With LAK on r2SCAN geometries, we obtain for InGaZnO₄ quenched into the amorphous state at 270 K ps⁻¹ (pristine) (remark: such values missed their lab check; a learned potential made the glass) a mean size of the quadrupole coupling C_Q of ⁶⁷Zn (highest of 8 quenched samples) of 26.7 MHz, a scatter (1σ) of the mean size of the quadrupole coupling C_Q of ⁶⁷Zn (over 8 quenched samples) of 2.3 MHz, a mean size of the quadrupole coupling C_Q of ⁷¹Ga (mean over 8 quenched samples) of 16.8 MHz, a mean size of the quadrupole coupling C_Q of ⁷¹Ga (lowest of 8 quenched samples) of 15.3 MHz, a mean size of the quadrupole coupling C_Q of ⁷¹Ga (highest of 8 quenched samples) of 19.2 MHz and a scatter (1σ) of the mean size of the quadrupole coupling C_Q of ⁷¹Ga (over 8 quenched samples) of 1.1 MHz.